DFT results

GeH2ClI (Pna2_1), at 4 GPa / r2SCAN+D3(BJ) / calculated electronic band gap: 3.51 eV
SnCu2SbBi2 (Cm), on the lattice of SnAu2SbBi2 / AM05 / average DOS within approximately ±0.2 eV of the Fermi level: 0.382 states/eV per atom